At the DFT (r2SCAN) level, N at an interstitial site adjacent to N at an interstitial site in baddeleyite-type hafnium dioxide (remark: the host may rearrange around N_i–N_i(-4); N_i–N_i(-4) may not be converged) shows a metastable (3−/4−) CTL above the VBM of 3.02 eV.